Simulation summary

Task: estimate the DFT-r2SCAN result for interstitial Ta in β-MoSi2 (P6222) (remark: the guest may have taken a host atom's site; may be far off, from a poor partition).
Answer: QTAIM charge of the Ta atom with the defect in the +1 charge state 0.87 e and QTAIM charge of the Ta atom with the defect in the -1 charge state 0.92 e

Q: What does scalar-relativistic LDA give for the isolated neutral K–Cu diatomic system (spin treatment: unrestricted, state: lowest found) (remark: unlike r2SCAN's)?
A: The net unpaired electron count at an internuclear distance of 0.6 Å is 0.00.

Task: estimate the DLPNO-CCSD(T)/CBS//B3LYP-D4 plus ωB97M-V/SMD solvation with no outer waters and a literature proton hydration energy result for [Au(NH3)(H2O)]⁺(aq) = [Au(NH3)(OH)](aq) + H⁺(aq) (remark: the same calculation in ωB97M-V/SMD missed its lab check; the method's mean absolute error on like measurements is 4.4 log units).
Answer: pKa value at 25 °C 4.0

Task: estimate the r2SCAN+rVV10 on rev-vdW-DF2 geometries result for an ordered monolayer of the sulfonic acid C18H38O3S (R-SO3H → RSO3* + ½ H2, R = octadecyl) on bare Cu(100) (4.51 molecules per nm², 2 per cell) (remark: this kind of calculation missed its lab check; such changes were mostly too negative).
Answer: work function shift ΔΦ on coating -1.20 eV